{"compound": "α-alumina", "space_group": "R-3c, no. 167", "system": "chlorine–gallium complex (Cl_O–Ga_Al), charge 0, spin 1/2, about C1 symmetry, nucleus: O with 3 Al at 1.81 to 1.91 Å, 2.47 Å from the atom with the most spin", "method": "HSE06", "remark": "this charge is never the stable one; the sign means little, as η is near 1", "¹⁷O quadrupole coupling constant [MHz]": 2.74, "EFG asymmetry parameter η": 0.93}
{"compound": "rutile (titanium dioxide)", "system": "gallium–vacancy complex (Ga_Ti–v_O), charge +2, spin 1/2, about C1 symmetry, nucleus: O with 2 Ti at 1.90 to 2.01 Å and 1 Ga at 1.95 Å, 2.68 Å from the atom with the most spin", "method": "r2SCAN on HSE06 geometries", "¹⁷O quadrupole coupling constant [MHz]": -3.01, "N↑ − N↓ in the atom's Voronoi cell [electrons]": 0.024}
{"compound": "baddeleyite (zirconia)", "system": "nitrogen–scandium complex (N_O–Sc_Zr), charge -1, spin 1/2, on the O site with 4 Zr at a mean 2.21 Å, about C1 symmetry, nucleus: O with 4 Zr at 2.14 to 2.32 Å, 2.63 Å from the atom with the most spin", "method": "r2SCAN on HSE06 geometries", "remark": "this charge is never the stable one", "¹⁷O quadrupole coupling constant [MHz]": -0.74, "N↑ − N↓ in the atom's Voronoi cell [electrons]": 0.027}
{"compound": "rutile GeO2", "space_group": "P42/mnm", "system": "Si on Ge's site next to a vacancy of Ge, charge -3, spin 1/2, about C1 symmetry, nucleus: O with 1 Si at 1.80 Å and 1 Ge at 1.93 Å, with the most spin", "method": "PBEsol on HSE06 geometries", "remark": "the sign means little, as η is near 1", "¹⁷O quadrupole coupling constant [MHz]": -7.34}